PBEsol on HSE06 geometries gives a hafnium-on-indium substitution next to a lithium-on-zinc substitution in InGaZnO4 (P2/m) (Ga and Zn ordered in rows, charge +1, spin 1/2, on the In site with 6 O at a mean 2.19 Å, about C1 symmetry, nucleus: Ga with 5 O at 1.86 to 2.11 Å, 1.97 Å from the atom with the most spin, the higher in isotropic coupling's size of 2 such) a ⁶⁹Ga quadrupole coupling constant of 14.9 MHz and a Voronoi spin population of the atom of -0.006 electrons. B3LYP-D4/C-PCM gives the first transition state in the aqueous cleavage of the Si-O bond of Si(NH2)3-OSiH3 (a cluster model of silicon oxynitride) by H2PO4⁻ (3 further explicit waters, etchant at 1 mol/L, associative path; at this point: Si-O forms and H transfer) an internuclear distance of the scissile Si–O bond to the leaving group of 1.657 Å, a magnitude of the imaginary frequency ν‡ of 98 cm⁻¹, a d(Si–O) of the forming bond of 2.361 Å and a bond angle between the attacking and departing groups of 175 deg. RPBE-D3//r²SCAN+rVV10 gives PH3 on clean amorphous HfO2 (adsorbed without dissociation, 0.84/nm²) (remark: not checked against measurements; one small patch, and a learned potential made the glass) a ΔE_ads (negative means binding) of -0.93 eV. LAK on r²SCAN geometries gives a Zn atom (bonded to 4 O; 3.32 Å from the defect) at an O vacancy with one H 2.7 Å away (charge -1; as H on metal; the missing O was bonded to 1 In and 3 Zn; the metals nearest to the vacant site are Zn at 1.6 Å, Zn at 1.8 Å, In at 2.0 Å, Zn at 2.2 Å and Zn at 3.1 Å) in amorphous oxide with a metal composition of In:Ga:Zn = 5:1:6 (remark: such values missed their lab check; a learned potential made the glass; it may ionize in a larger cell; metals trap two of the electrons, and in HSE06 such forms are almost never as stable as charge +1) a nuclear quadrupole coupling constant C_Q of ⁶⁷Zn of 25.6 MHz.